Simulation summary

r²SCAN predicts that a neutral sulfur monovacancy (V_S) in monoclinic Sc₄MnLiS₈ (space group Cm, No. 8) (Wyckoff position 2a at (0.63, 0, 0.88), S-rich limit) has an unrelaxed formation energy E_f of 3.60 eV and a change in total magnetization of 2 μB.
HSE predicts that the (101) surface of VSbO4 (space group I41md) (ending in half a plane of O over Sb, from the bulk band edges) has an E_vac − E_CBM of 3.76 eV.